Computed values

| Compound | Space group | Theory | RPA reaction energy for release of solid S [eV per S atom] |
|---|---|---|---|
| AlCuHg$_{2}$S$_{4}$ | I$\bar{4}$ | the RPA on a reaction (on r2SCAN's orbitals) | 0.36 |